Calculated properties

compound, space group, case, theory, remark, formation energy [eV]
FeTi2O5 (iron dititanate), P-1, "V_Ti^0 center, 32-atom supercell, referenced to the pure elements", r2SCAN+rVV10, -, 6.37
Pd6TaTe, P4/mmm, "V_Te^0 center, 32-atom supercell, referenced to the pure elements", HSE, doubtful: it includes the strain energy of another functional's geometry, 1.80
BHf3Ni2Rh3, P-62m, "Ni_Hf^0 center, 27-atom supercell, referenced to the pure elements", r²SCAN, -, 2.39
Sr2Mg4SnGe3, P-4m2, "neutral Ge vacancy (5-fold site), 30-atom cell, from the pure elements", PET-OMat-S (machine-learned potential), -, 1.79
CoGe2IrLa, I-4m2, "Co_Ge^0 center, 25-atom supercell, referenced to the pure elements", N12, doubtful: it includes the strain energy of another functional's geometry, 2.16
BiVO4, Pnna, "neutral O interstitial, 48-atom cell, from the pure elements", r²SCAN, -, 1.38
Ta3Nb5, P4/mmm, "neutral Nb vacancy (site 2 of 3), 32-atom cell, Nb-rich", HSE, doubtful: it includes the strain energy of another functional's geometry, 3.18
Al4Au3GaLa2, P-4m2, "V_La^0 center, 30-atom supercell, referenced to the pure elements", r2SCAN+SOC, doubtful: it includes the strain energy of another functional's geometry, 4.43